Computed values

| crystal | space group | system | method | theoretical E_g [eV] |
|---|---|---|---|---|
| Rh6Ta7(10-11) | R-3m | film thickness 4.4 Å | MVS | 0.00 |